Computed values

| formula | symmetry | case | theory | remark | result |
|---|---|---|---|---|---|
| amorphous In-Ga-Zn-O (In:Ga:Zn = 1:3:2) | - | O atom (bonded to 3 Ga; 2.73 Å from the defect) at an O vacancy holding one H (charge -1; as H on metal; the missing O was bonded to 1 In, 1 Ga and 1 Zn; nearest metals Zn at 1.8 Å, In at 2.3 Å, Ga at 2.8 Å, Zn at 3.2 Å and Ga at 3.5 Å) | DFT-r2SCAN | such values missed their lab check; a learned potential made the glass; metals trap two of the electrons, and in HSE06 such forms are almost never as stable as charge +1; includes a lasting rearrangement of the glass | C_Q (e²qQ/h) of ¹⁷O 5.86 MHz; electric-field-gradient (EFG) asymmetry η 0.10 |
| bare cubic TaN(100), distorted | - | etch step CCl4(g) → CCl3 (on 2 Ta) + Cl (on 1 Ta), where the CCl3 is held only through its Cl, with no bond from its C to the surface (CCl4 breaking its C-Cl bond), 1.54 nm² cell | r2SCAN+rVV10 | a far lower form of the product probably exists; its electronic state is in doubt; the ideal slab's distortion is peculiar to this cell | ΔE_ZPE for the reaction, from isolated reactants to product -0.03 eV |
| bare TiN(100) slab | - | reaction [C4H9S]* + Ru(EtCp)(dmpd) → dmpd* + [C4H9S]Ru(EtCp) (Ru(EtCp)(dmpd) = (2,4-dimethylpentadienyl)(ethylcyclopentadienyl)ruthenium) at a full inhibitor layer of butanethiol (bound by BuSH → C4H9S* + ½ H2; 5.6 per nm²), less one molecule per cell,, 1.78 nm² cell, gas at 10 Pa | transition-state theory on r2SCAN+rVV10 | not checked against measurements; from a constrained structure, not a true saddle; its electronic state is in doubt; the reference layer relaxed to a lower form; with estimated vibrations | Arrhenius activation energy Ea with the adsorbed state as initial state, T = 250 °C 5.73 eV; log10 of the pre-exponential factor for the reaction from the adsorbed state in s⁻¹ at 250 °C 13.6; log10 k_fwd (k_fwd in s⁻¹, adsorbed reactant) at 250 °C -41.6 |
| reaction NiCl2* + H* → NiCl* + HCl* on Ni-terminated δ-Ni2Si(100) (axes b < a < c) | - | - | r2SCAN+rVV10//rev-vdW-DF2 | this method puts whole depositions too far uphill | reaction energy for separately adsorbed reactants and products 0.91 eV |
| gas-phase reaction Al(CH3)3 + cyclo[CH2SiH2CH2SiH2] → Al(CH2SiH2CH2SiH2CH3)(CH3)2 | - | second reactant: a molecular model of a carbosilane ring of two Si; surface modeled: a low-k organosilicate | transition-state theory with Eckart tunneling on r2SCAN-D4//ωB97X-D3(BJ) | not checked against measurements | base-10 logarithm of the limiting high-pressure rate constant k∞ in cm³ molecule⁻¹ s⁻¹ at 100 °C -27.1; base-10 logarithm of the limiting high-pressure rate constant k∞ in cm³ molecule⁻¹ s⁻¹ at 200 °C -24.6; base-10 logarithm of the limiting high-pressure rate constant k∞ in cm³ molecule⁻¹ s⁻¹ at 300 °C -22.9; base-10 logarithm of the limiting high-pressure rate constant k∞ in cm³ molecule⁻¹ s⁻¹ at 400 °C -21.7 |
| attack of HF2⁻ on SiF3-CH(SiH3)2 (a cluster representing SiC or SiCO) with Si–C cleavage in water | - | 3 further explicit waters, etchant at 1 mol/L, associative path | r2SCAN-D4/SMD//B3LYP-D4 | this method missed its lab check; the change with temperature is unreliable | log₁₀(k_TST/s⁻¹) per bond (80 °C, [etchant] = 1 M) -0.8 |
| initially bare Ru(0001), after adsorbing 11.9 O per nm² | - | 0.76 nm² cell | r2SCAN+rVV10 | - | avg. Bader partial charge prior to modification, surface Ru binding 2 added O -0.06 e; mean Bader charge of surface Ru bonded to 2 added O, after modification 0.52 e; average backbond length to Ru before the modification for surface Ru bound to 2 of the added O (intact backbonds only) 2.656 angstrom; avg. Ru-Ru back bond length, modified surface, intact bonds, surface Ru with 2 added O 2.680 angstrom |
| bare rutile TiO2(110) | - | reaction Ti(HCOO)3* + HCOOH(g) → Ti(HCOO)4* + H* (on O) at a top Ti atom (originally bonded to 5 O), 1.15 nm² cell | RPBE//r2SCAN+rVV10 | not checked against measurements; a state may be metastable; sensitive to the slab's thickness | reaction energy of the ligand's uptake -0.09 eV |
| NH3-aided aqueous reaction of water with the SiGe model cluster SiH2(GeH3)-GeH3 that breaks the Si–Ge bond | - | 3 further explicit waters, etchant at 1 mol/L, an alternative to the lowest path found, associative path | r2SCAN-D4/SMD//B3LYP-D4 | this method missed its lab check; rough, as a constrained structure stands in for a saddle; ωB97M-V's barriers for Ge and SiGe are far above those from measured etch rates | ΔG‡(25 °C, largest rise from reactants or any earlier minimum) 74.4 kJ/mol |
| AlH(N(CH3)2)(ads) → AlH(ads) + N(CH3)2(ads) on NiAl(110) (Al/Ni-terminated) | - | - | r2SCAN+rVV10//rev-vdW-DF2 | this method puts whole depositions too far uphill | reaction energy for separately adsorbed reactants and products 0.83 eV |
| SiO2 on Si0.75Ge0.25(001) pseudomorphic to Si | - | Si dangling bond (backed by two Si and one Ge, a centre of the Pb family) near the interface, 0.9 Å into the Si0.75Ge0.25 from interface 1, total charge 0, reaction: Si-H + H2O → Si-OH + H2 | r2SCAN + transition-state theory with a kT/h prefactor | one path at one site in one model; an end point may not be fully relaxed; the reactants have a lower arrangement; not checked against measurements | lg(kf/s⁻¹), ZPE-corrected, at 125 °C -2.6; lg(kf/s⁻¹), ZPE-corrected, at 400 °C 4.0 |
| hole-induced peroxide defect (self-trapped holes, net charge +2) in amorphous In-Ga-Zn oxide of atomic ratio In:Ga:Zn = 2:1:1 | - | on atoms within a few Å of an O site at the top of the valence band, originally bonded to Zn at 1.90 Å, Ga at 1.97 Å, In at 2.05 Å | DD-PBE0 | a learned potential made the glass; not checked against measurements, and a related check on crystals missed; a single hole may be bound too weakly; one site in one model | U_eff -0.57 eV |
| product adduct in the gas-phase ligand-exchange reaction of SiH2Cl2 with Al(CH3)3 to give SiHCl2CH3 and AlH(CH3)2 | - | singlet | ωB97M-V//ωB97X-D3(BJ) | not checked against measurements | H(298 K) − ΣH(free reactants, 298 K) -49.0 kJ/mol |
| YSi | Cmcm | jump of one host Y atom into a neighboring Y vacancy, 3.69 Å jump with fractional vector -0.5, -0.22, -0.5 | DFT-r2SCAN | not checked against measurements | activation barrier for the jump 2.15 eV |
| surface reaction RhO(acac)(ads) → Rh(acac)(ads) + O(ads) on Rh(211) | - | acac: acetylacetonate | rev-vdW-DF2 | this method missed its lab check | ETS − EIS, with the adsorbed reactant as initial state 0.48 eV |
| WSi2 | I4/mmm | dissolved Co, rich limits set by the pure elements or spontaneous vacancies, ignoring other compounds | RPBE on r2SCAN geometries | not checked against measurements; may not be converged with the cell's size; the lone guest isn't fully relaxed; this route is in doubt | equilibrium activation energy for diffusion by the interstitial mechanism, relative to its most stable site (W-rich limit) 4.41 eV; equilibrium activation energy for diffusion by the interstitial mechanism, relative to its most stable site (Si-rich limit) 5.14 eV |
| the fcc Rh(111) / Ir2Si-terminated MnP-type IrSi(101) junction | - | listed from the bottom up, matched at 12:3 surface cells, strained by up to 2.4%, close-packed rows parallel | DFT-PBEsol | the same calculation in r2SCAN missed its lab check; an idealized interface; a lower structure may exist | Wad (IrSi on Rh) 4.07 J/m² |
| AlCpCl2 adsorbed on Al-terminated Al3Ti(110) | - | - | RPBE//rev-vdW-DF2 | the same calculation in rev-vdW-DF2 missed its lab check | adsorption energy (negative values indicate binding) -0.89 eV; formation energy referenced to solid Al and gas-phase CH4, HCl and H2 3.53 eV |
| wurtzite AlN with Gd on 33.3% of the cation sites | - | stress-free, one quasi-random Al32Gd16N48 cell, uniform polarization reversal through the layered hexagonal structure | DFT-PBEsol | - | c-axis spontaneous polarization, half the polarization change on switching 107.0 μC cm⁻² |
| third intermediate in the aqueous cleavage of the Ge-Ge bond of Ge(GeH3)F2-GeH3 (a cluster model of germanium) by F⁻ | - | 3 further explicit waters, etchant at 1 mol/L, associative path; at this point: with the bond broken and a new group on the center | ωB97M-V/SMD//B3LYP-D4 | - | IAO partial charge of the central Ge 1.45 e; intrinsic atomic orbital (IAO) charge of the departing germanium -0.37 e; Wiberg bond index of the newly formed Ge–O bond 0.38 |
| Si2H6 on hydroxylated bixbyite Y2O3(111) with 3.1 bridging OH per nm² | - | coverage 0.52 per nm², intact | ωB97M-V//r2SCAN+rVV10 | not checked against measurements | E_ads (negative for stable adsorption) -1.17 eV |
| Mo (110), bare | - | reaction iPrOH → C3H7O* + H* (by C-H scission; iPrOH = isopropanol), 1.12 nm² cell | optB88-vdW//r2SCAN+rVV10 | not checked against measurements | reaction energy from the separated reactants to the adsorbed products, with the surface annealed -1.52 eV |
| Cu self-diffusion along the Σ11 (332)[1-10] symmetric tilt grain boundary in fcc Cu | - | - | DFT-r2SCAN | this method missed its lab check | VFE of Cu 0.63 eV; energy of formation of a Cu self-interstitial 0.76 eV |
| the gas-phase dissociation SbO2F⁺ → SbOF⁺ + O | - | - | ωB97M-V//ωB97X-D3(BJ) | not checked against measurements; unsure, as CCSD(T) disagrees | ΔE_diss(0 K) 0.72 eV |
| Σ5 (210)[001] symmetric tilt grain boundary in fluorite CoSi2 | - | - | DFT-PBEsol | not checked against measurements; may include another fault beside the boundary; a lower structure may exist | interfacial energy of the grain boundary 0.839 J/m² |
| CHCHCHCHCCCHCH dissociation into CHCHCCCHCH and C2H2 on the Si-terminated (011) surface of IrSi (lattice axes b < a < c) | - | - | harmonic transition-state theory on r2SCAN+rVV10//rev-vdW-DF2 | the same calculation in rev-vdW-DF2 missed its lab check on barriers | lg(k_fwd/s⁻¹) at 200 °C -0.6; lg(k_fwd/s⁻¹) at 300 °C 1.9; lg(k_fwd/s⁻¹) at 400 °C 3.6; log10 of the reverse rate coefficient in s⁻¹ per surface site at 300 °C, for unit coverages of the reacting species -1.0 |
| (11-20)-oriented α-AlF3 | - | reaction Al* + 3 F* + Hhfac(g) → Al vacancy + AlF2(hfac)(g) + HF(g) at a top Al atom (originally bonded to 5 F), 1.39 nm² cell | ωB97M-V//r2SCAN+rVV10 | r2SCAN+rVV10 missed its lab check on which materials etch | overall reaction energy per atom removed 3.12 eV |
| low-density a-InGaZnO4 (5.24 g/cm³) with interstitial H | - | charge -1, with H bonded to Ga at 1.61 Å, Ga at 1.79 Å, and 2.26 Å from the nearest O | DFT-r2SCAN | a learned potential made the glass; this method's wavenumbers just missed their lab check | highest harmonic vibrational frequency of H 1733 cm^-1; H Bader charge -0.44 e |
| gaseous Hf(OC6H5)(N(CH3)2)3 | - | - | ωB97X-D3(BJ) | - | net dipole moment 1.75 D |
| gas-phase reaction SiMe3(NEt2) + NH3 → SiMe2(NH2)(NEt2) + CH4 | - | - | CCSD(T)//PBE0-D3(BJ) | - | molar enthalpy of reaction, Δ_rH_m, at 298 K -67.2 kJ/mol |
| a-SiO2 (4.1 OH/nm²) | - | bis(ethylcyclopentadienyl)ruthenium adsorbed on a full inhibitor layer of (diethylamino)trimethylsilane (bound by SiMe3(NEt2) + H* → SiC3H9* + C4H11N; 2.8 per nm²), 1.45 nm² cell | transition-state theory on ωB97M-V//r2SCAN+rVV10 | not checked against measurements; one patch of a glass that a learned potential made; the slab has a lower form; with estimated vibrations | log10 of the molecular desorption rate constant in s⁻¹ at 150 °C 10.6; log10 of the molecular desorption rate constant in s⁻¹ at 250 °C 12.1; log10 of the molecular desorption rate constant in s⁻¹ at 350 °C 13.1 |
| thallium–lead neutral-atom pair in isolation | - | lowest electronic state found, relative to the separate atoms | scalar-relativistic r2SCAN | not checked against measurements; lacks spin-orbit coupling, which matters here | interaction energy ΔE_int at 2 Å 4.950 eV; interaction energy ΔE_int at 2.2 Å 1.173 eV; interaction energy ΔE_int at 2.4 Å -0.780 eV; interaction energy ΔE_int at 2.6 Å -1.640 eV |